Calculated properties

| formula | space group | theory | density of electronic states g(E) within roughly 0.2 eV on either side of the Fermi level [states/eV per atom] |
|---|---|---|---|
| HfZrNbTe6 | P3m1 | optPBE-vdW | 0.480 |